According to DFT (r2SCAN), the (0001) TaIr3 surface (#166) (t_film = 4.5 Å) has a density of states within about 0.2 eV of the Fermi energy of 1.190 states/eV per atom.
At the r²SCAN+rVV10 level, the (110) surface of MnRh2Ga (Fm-3m) (8.4 Å film) shows a density of states within about 0.2 eV of the Fermi energy of 0.649 states/eV per atom, a spin polarization P close to the Fermi level of 31.95 % and a maximum site-projected spin moment of 4.202 μB.
At the optB88-vdW level, the (010) surface of Hf2TiMoN2 (Amm2) (11.2 Å film) shows a density of states within about 0.2 eV of the Fermi energy of 0.673 states/eV per atom.
According to DFT-PBEsol, the (10-10) MgZn2-type LuRe2 surface (t_film = 4.6 Å) has a density of states within about 0.2 eV of the Fermi energy of 0.975 states/eV per atom.